{"compound": "gas-phase protolysis Ti(N(CH3)2)2Cl2 + CH3OH → Ti(N(CH3)2)2(CH3O)Cl + HCl", "method": "PBE0-D3(BJ)//ωB97X-D3(BJ)", "remark": "the same calculation in ωB97M-V missed its lab check on transition metals' reaction enthalpies", "heat of reaction ΔH at 298 K [kJ mol⁻¹]": 20.6}
{"compound": "Ga2O3 in the amorphous phase", "system": "Ga atom (bonded to 5 O; 3.01 Å from the defect) at interstitial H (charge -1; as H on metal; nearest metals Ga at 1.6 Å, Ga at 1.8 Å, Ga at 2.8 Å, Ga at 2.8 Å and Ga at 3.0 Å)", "method": "r²SCAN", "remark": "not checked against measurements; a learned potential made the glass; usually not the lowest form at this charge; includes a lasting rearrangement of the glass; without the cell's charged background, about 0.2 eV higher per unit of positive charge; with the core hole its sign may differ", "initial-state gallium 1s core-electron binding energy minus its mean value in the film without defects [eV]": 0.07, "initial-state Ga 1s core-level binding energy shift relative to the same atom in the defect-free structure [eV]": 0.05}